With r2SCAN+rVV10, we obtain for (Ba, Zr) co-substituted perovskite SrTiO3 (1 Ba on Sr sites and 1 Zr on Ti sites per 8 formula units) (one quasi-random cell, stress-free, space group R3, pseudocubic axes a ≤ b ≤ c) (remark: not checked against measurements) a lattice constant a of 3.942 Å, a b of 3.942 Å, a c of 3.942 Å, a volume per f.u. of 61.24 Å3 and an average bond angle at the anions bridging octahedra of 169.1 °.
With r2SCAN, we obtain for an O atom (of a hydroxyl; neighbours Zn at 1.95 Å (which has 4 O), Zn at 2.07 Å (4 O), Zn at 2.17 Å (4 O); H at 1.011 Å; 1.01 Å from the defect) at interstitial H (charge +1; as a hydroxyl; nearest metals Zn at 2.3 Å, Zn at 2.4 Å, Zn at 2.8 Å, Zn at 2.8 Å and Zn at 2.8 Å) in a-InZnO (In:Zn = 1:5) (remark: not checked against measurements; a learned potential made the glass; without the cell's charged background, about 0.2 eV higher per unit of positive charge; with the core hole its sign may differ) an O 1s binding energy shift in the initial-state approximation, relative to the O mean in the pristine film of 0.81 eV and an initial-state O 1s core-level shift (CLS) from the same atom's binding energy in the pristine structure of 0.83 eV.
With DD-PBE0 on HSE06 geometries, we obtain for the Y-Y pair (Y_Ge–Y_Ge) in alpha-quartz GeO2 (charge -1, spin 1/2, about C1 symmetry, nucleus: Y with 6 O at 2.10 to 2.91 Å, part of the defect, 6.58 Å from the atom with the most spin) (remark: this charge is never the stable one; the isotropic part lacks core polarization) an isotropic hyperfine constant a of yttrium-89 of 0.02 MHz and an Y-89 axial HFCC b (A∥ = a_iso + 2b) of -0.01 MHz.
With TASK, we obtain for oxygen-vacancy–nitrogen complex near the interface of an amorphous HfO2 film on amorphous InGa3Zn2O8 (0.7 Å into the a-InGa3Zn2O8 from interface 1) (remark: one site in one model; a metastable level in HSE06; includes a wider rearrangement of the stack; the same calculation in HSE06 missed its lab check) a (+4/+3) charge transition level above the a-InGa3Zn2O8 VBM of 1.30 eV.
Calculations on the C-vacancy pair (C_i–V_Si) in TiSi2 (space group Cmcm, #63) (vacancy on the 4c Si site whose nearest neighbor is Si at 2.51 Å, in a hole beside the vacant site) with RPBE (remark: not checked against measurements) yield a formation energy relative to that of C on Si's site, at the 4c Si site whose nearest neighbor is Si at 2.51 Å of -0.51 eV, a formation energy above that of the most favorable C site, at the Ti-rich extreme where the formation energy of a native defect falls to zero of 0.60 eV, a formation energy above that of the most favorable C site, at the Si-rich extreme where the formation energy of a native defect falls to zero of 1.37 eV and a defect formation energy relative to the lowest-energy C site, with chemical potentials halfway between their extremes of 0.60 eV.
Calculations on the reaction Zn-O + CH3OH → Zn-OCH3 + H-O of one molecule with one Zn-O bond in Zn2SiO4 (amorphous) (at one 3.34 Å bond picked for a low transition state, with the attacked Zn bonded to 3 O, and the leaving O to 1 Si and 2 Zn at angles of 65°, 113° and 139° to the bond, in the product) with r2SCAN+rVV10 (remark: a learned potential made the glass; other bonds change too; the molecule splits at another bond first; the attacked bond doesn't fully break) yield a q_Bader(attacked Zn) of 1.34 e, a net Bader charge on the departing O of -1.49 e, a net atomic charge of the molecule's O from Bader analysis of -1.20 e and a q_Bader(transferred H) of 0.69 e.
With HSE06, we obtain for N on O's site next to N on O's site in cubic Y2O3 (space group Ia-3) (charge -1, spin 1/2, about C2 symmetry, nucleus: Y with 1 N at 2.29 Å and 5 O at 2.29 to 2.34 Å, 2.29 Å from the atom with the most spin, mean of 2 alike) (remark: this charge is never the stable one; the isotropic part lacks core polarization) an isotropic hyperfine constant a of yttrium-89 of 3.05 MHz and an Y-89 axial HFCC b (A∥ = a_iso + 2b) of -0.27 MHz.
Calculations on the Na-Na pair (Na_Ca–Na_Ca) in fluorite CaF2 (most stable configuration of each charge state) with HSE06 (remark: the spin is unsure; the supercell may bias an open shell's anisotropy; not checked against measurements) yield an algebraically smallest eigenvalue of Pij, the elastic dipole tensor, in the 0 charge state (positive if the crystal expands) of -1.0 eV, a middle principal value of the elastic dipole tensor Pij at q = 0 (positive = expands the crystal) of 4.3 eV and a highest principal component of the elastic dipole tensor, P_max (charge state 0, positive for expansion of the host) of 6.1 eV.